DFT results

Ti2RuO6 (space group P4_2/mnm)
functional: r2SCAN+U
formation enthalpy: -2.6 eV per atom

YNi2 (space group P63/mmc)
functional: r2SCAN meta-GGA
formation enthalpy: -0.3 eV per atom

YZr2Te3 (space group Pmmn)
functional: r2SCAN+rVV10
formation enthalpy: -1.1 eV per atom

Mn4NiRhGaSi (space group Pmm2)
functional: r2SCAN meta-GGA
formation enthalpy: -0.4 eV per atom

Mg11CoMo12O48 (space group C2)
functional: r2SCAN+U
formation enthalpy: -2.3 eV per atom

Ca3Ag4Si3 (space group Cmcm)
functional: r2SCAN meta-GGA
formation enthalpy: -0.4 eV per atom

AuTaSe (space group C2/m)
functional: r2SCAN+rVV10
formation enthalpy: -0.5 eV per atom

Tl4TiO4 (space group I-4)
functional: r2SCAN meta-GGA
formation enthalpy: -1.6 eV per atom

CaCr2Bi2 (space group P-3m1)
functional: r2SCAN meta-GGA
formation enthalpy: -0.2 eV per atom

spinel MnSc2Se4
functional: r2SCAN+rVV10
formation enthalpy: -1.7 eV per atom

ScVMoO7 (space group P2_1/c)
functional: r2SCAN+rVV10
formation enthalpy: -2.7 eV per atom

SiSe (space group Pnma)
functional: r2SCAN+rVV10
formation enthalpy: 0.0 eV per atom